When Li5PaO5 in C2/m, #12 is calculated with r²SCAN, the m*_DOS (electrons) is 6.2 m₀, the effective density of states in the conduction band at room temperature is 3.9e+20 cm⁻³, the energy difference between the first and second conduction bands is 0.62 eV, the effective mass of holes is 2.2 m₀, the hole DOS effective mass is 2.7 m₀ and the N_v at room temperature is 1.1e+20 cm⁻³. When CsGdCl4 in P-1, #2 is calculated with r2SCAN+rVV10, the m*_DOS (electrons) is 42 m₀, the effective density of states in the conduction band at room temperature is 6.7e+21 cm⁻³, the energy distance to the next-lowest conduction band with the same spin orientation is 0.01 eV, the effective mass of holes is 5.1 m₀, the hole DOS effective mass is 7.9 m₀ and the N_v at room temperature is 5.6e+20 cm⁻³. We ran r²SCAN on BaSr4U3O14 in Cmce, #64 and found that its m*_DOS (electrons) is 25 m₀, its effective density of states in the conduction band at room temperature is 3.1e+21 cm⁻³, its energy difference between the first and second conduction bands is 0.00 eV, its effective mass of holes is 3.9 m₀, its hole DOS effective mass is 3.8 m₀ and its N_v at room temperature is 1.8e+20 cm⁻³. When Rb3Na3CrBr8 in C2/m, #12 is calculated with r2SCAN+U+rVV10, the m*_DOS (electrons) is 4.7 m₀, the effective density of states in the conduction band at room temperature is 2.5e+20 cm⁻³, the energy distance to the next-lowest conduction band with the same spin orientation is 1.76 eV, the energy offset to the CBM of the other spin channel is 1.62 eV, the effective mass of holes is 8.8 m₀ and the hole DOS effective mass is 4.8 m₀. We ran r2SCAN+rVV10 on C15H18INO in P-1, #2 and found that its m*_DOS (electrons) is 9.0 m₀, its effective density of states in the conduction band at room temperature is 6.7e+20 cm⁻³, its energy difference between the first and second conduction bands is 0.47 eV, its effective mass of holes is 5.0 m₀, its hole DOS effective mass is 4.5 m₀ and its N_v at room temperature is 2.4e+20 cm⁻³. When SrHfTeO6 in P-31c, #163 is calculated with r²SCAN, the m*_DOS (electrons) is 0.73 m₀, the effective density of states in the conduction band at room temperature is 1.6e+19 cm⁻³, the energy difference between the first and second conduction bands is 0.09 eV, the effective mass of holes is 4.5 m₀, the hole DOS effective mass is 7.2 m₀ and the N_v at room temperature is 4.9e+20 cm⁻³. We ran r²SCAN on V2Te2O9 in Fdd2, #43 and found that its m*_DOS (electrons) is 9.9 m₀, its effective density of states in the conduction band at room temperature is 7.8e+20 cm⁻³, its energy difference between the first and second conduction bands is 0.02 eV, its effective mass of holes is 3.5 m₀, its hole DOS effective mass is 6.0 m₀ and its N_v at room temperature is 3.7e+20 cm⁻³. When PbGaTaO5 in C2/c, #15 is calculated with r²SCAN, the m*_DOS (electrons) is 2.5 m₀, the effective density of states in the conduction band at room temperature is 9.8e+19 cm⁻³, the energy difference between the first and second conduction bands is 0.18 eV, the effective mass of holes is 0.77 m₀, the hole DOS effective mass is 0.87 m₀ and the N_v at room temperature is 2e+19 cm⁻³. We ran r2SCAN+rVV10 on C26H38N6Ni in C2/m, #12 and found that its m*_DOS (electrons) is 11 m₀, its effective density of states in the conduction band at room temperature is 9.2e+20 cm⁻³, its energy difference between the first and second conduction bands is 0.00 eV, its hole DOS effective mass is 22 m₀, its N_v at room temperature is 2.5e+21 cm⁻³ and its VB1–VB2 splitting is 0.35 eV. We ran r²SCAN on IrTaO4 in I4_1md, #109 and found that its m*_DOS (electrons) is 6.8 m₀, its effective density of states in the conduction band at room temperature is 4.5e+20 cm⁻³, its energy difference between the first and second conduction bands is 0.13 eV, its effective mass of holes is 1.3 m₀, its hole DOS effective mass is 2.0 m₀ and its N_v at room temperature is 7.3e+19 cm⁻³. We ran r²SCAN on cubic SrZrO3 and found that its m*_DOS (electrons) is 1.5 m₀, its effective density of states in the conduction band at room temperature is 4.5e+19 cm⁻³, its energy difference between the first and second conduction bands is 0.00 eV, its effective mass of holes is 2.0 m₀, its hole DOS effective mass is 5.8 m₀ and its N_v at room temperature is 3.5e+20 cm⁻³. We ran r²SCAN on euclase (BeAlSiO4(OH)) and found that its m*_DOS (electrons) is 0.48 m₀, its effective density of states in the conduction band at room temperature is 8.3e+18 cm⁻³, its energy difference between the first and second conduction bands is 0.62 eV, its effective mass of holes is 3.3 m₀, its hole DOS effective mass is 8.4 m₀ and its N_v at room temperature is 6.1e+20 cm⁻³. We ran r2SCAN+U on LiCuNiF6 in P4_2nm, #102 and found that its m*_DOS (electrons) is 2.5 m₀, its effective density of states in the conduction band at room temperature is 1e+20 cm⁻³, its energy distance to the next-lowest conduction band with the same spin orientation is 0.00 eV, its energy offset to the CBM of the other spin channel is 4.02 eV, its effective mass of holes is 22 m₀ and its hole DOS effective mass is 26 m₀. When BaSrHfZrO6 in F-43m, #216 is calculated with r²SCAN, the m*_DOS (electrons) is 1.5 m₀, the effective density of states in the conduction band at room temperature is 4.4e+19 cm⁻³, the energy difference between the first and second conduction bands is 0.00 eV, the effective mass of holes is 2.0 m₀, the hole DOS effective mass is 6.3 m₀ and the N_v at room temperature is 4e+20 cm⁻³. We ran r²SCAN on Rb2Pu3AsO12 in P1 and found that its m*_DOS (electrons) is 3.8 m₀, its effective density of states in the conduction band at room temperature is 1.9e+20 cm⁻³, its energy distance to the next-lowest conduction band with the same spin orientation is 0.22 eV, its energy offset to the CBM of the other spin channel is 0.10 eV, its effective mass of holes is 5.0 m₀ and its hole DOS effective mass is 2.9 m₀. We ran r2SCAN+rVV10 on Cs10O3Br4 in I4/mmm, #139 and found that its m*_DOS (electrons) is 0.41 m₀, its effective density of states in the conduction band at room temperature is 6.7e+18 cm⁻³, its energy difference between the first and second conduction bands is 0.23 eV, its effective mass of holes is 1.4 m₀, its hole DOS effective mass is 5.9 m₀ and its N_v at room temperature is 3.6e+20 cm⁻³. We ran r²SCAN on RbTcF5 in C2/c, #15 and found that its m*_DOS (electrons) is 7.5 m₀, its effective density of states in the conduction band at room temperature is 5.1e+20 cm⁻³, its energy distance to the next-lowest conduction band with the same spin orientation is 0.31 eV, its effective mass of holes is 10 m₀, its hole DOS effective mass is 9.8 m₀ and its N_v at room temperature is 7.7e+20 cm⁻³. When C20H34N4O18U2 in P-1 is calculated with r2SCAN+rVV10, the m*_DOS (electrons) is 24 m₀, the effective density of states in the conduction band at room temperature is 2.9e+21 cm⁻³, the energy difference between the first and second conduction bands is 0.04 eV, the hole DOS effective mass is 13 m₀, the N_v at room temperature is 1.2e+21 cm⁻³ and the VB1–VB2 splitting is 0.07 eV. We ran r2SCAN+U on CrSnF5 in Immm, #71 and found that its m*_DOS (electrons) is 4.8 m₀, its effective density of states in the conduction band at room temperature is 2.6e+20 cm⁻³, its energy distance to the next-lowest conduction band with the same spin orientation is 0.40 eV, its effective mass of holes is 1.3 m₀, its hole DOS effective mass is 2.7 m₀ and its N_v at room temperature is 1.1e+20 cm⁻³. When Rb2KHg2F7 in I4/mmm, #139 is calculated with r²SCAN, the m*_DOS (electrons) is 0.55 m₀, the effective density of states in the conduction band at room temperature is 1e+19 cm⁻³, the energy difference between the first and second conduction bands is 1.25 eV, the effective mass of holes is 1.8 m₀, the hole DOS effective mass is 9.6 m₀ and the N_v at room temperature is 7.4e+20 cm⁻³. When GdTbO2Br2 in P4mm is calculated with r2SCAN+rVV10, the m*_DOS (electrons) is 27 m₀, the effective density of states in the conduction band at room temperature is 3.5e+21 cm⁻³, the energy distance to the next-lowest conduction band with the same spin orientation is 0.00 eV, the effective mass of holes is 1.8 m₀, the hole DOS effective mass is 2.0 m₀ and the N_v at room temperature is 6.9e+19 cm⁻³. When SrCaN2 in C2/m, #12 is calculated with r²SCAN, the m*_DOS (electrons) is 4.1 m₀, the effective density of states in the conduction band at room temperature is 2.1e+20 cm⁻³, the energy distance to the next-lowest conduction band with the same spin orientation is 0.44 eV, the effective mass of holes is 3.0 m₀, the hole DOS effective mass is 4.5 m₀ and the N_v at room temperature is 2.4e+20 cm⁻³. When KGeAs in P63mc is calculated with r2SCAN+rVV10, the m*_DOS (electrons) is 0.12 m₀, the effective density of states in the conduction band at room temperature is 1e+18 cm⁻³, the energy difference between the first and second conduction bands is 0.47 eV, the effective mass of holes is 0.37 m₀, the hole DOS effective mass is 1.2 m₀ and the N_v at room temperature is 3.2e+19 cm⁻³. We ran r2SCAN+rVV10 on K2Mg2SeS2 in C2/m, #12 and found that its m*_DOS (electrons) is 0.33 m₀, its effective density of states in the conduction band at room temperature is 4.7e+18 cm⁻³, its energy difference between the first and second conduction bands is 1.68 eV, its effective mass of holes is 1.2 m₀, its hole DOS effective mass is 3.8 m₀ and its N_v at room temperature is 1.8e+20 cm⁻³.